Formula; Symmetry; System; Functional; Remark; Result
Br9Cr2Cs3; P63/mmc, hexagonal; -; r2SCAN+U+rVV10; -; "highest phonon frequency 293 cm-1; mean phonon frequency 113 cm-1; Debye temperature of the mean phonon frequency 217 K; widest phonon gap 74 cm-1; zero point energy 21.0 meV/atom; isochoric specific heat at 298 K 0.276 J/(g K)"
Gd5Lu3O12; I212121, orthorhombic; -; r2SCAN and HSE06; -; static permittivity 13.6
CaMoO6Sr2; P21/c, monoclinic; -; r2SCAN; -; "rms displacement along one axis at 0 K (Sr) 0.043 Å; rms displacement along one axis at 0 K (Ca) 0.044 Å; rms displacement along one axis at 0 K (Mo) 0.032 Å; rms displacement along one axis at 0 K (O) 0.061 Å"
AlMoO4; Cmmm, orthorhombic; -; r2SCAN+U; -; "mean phonon frequency (Al) 384 cm-1; mean phonon frequency (Mo) 242 cm-1; mean phonon frequency (O) 486 cm-1"
olivine-type calcium orthogermanate; -; at T = 600 K; r2SCAN; -; "lattice thermal conductivity (a) 2.6 W/(m K); lattice thermal conductivity (b) 4.0 W/(m K); lattice thermal conductivity (c) 4.1 W/(m K)"
CrO7SbSr3; I4mm, tetragonal; -; r2SCAN+U and HSE06; -; highest polar longitudinal frequency 813 cm-1
Ga2SSi; I-42d, tetragonal; -; r2SCAN; without LO-TO splitting; top optical phonon 412 cm-1
VP4; C2/c; -; r2SCAN; -; "thermal expansion at 300 K (a) 5.3 ppm/K; thermal expansion at 300 K (b) 6.5 ppm/K; thermal expansion at 300 K (c) 13.2 ppm/K"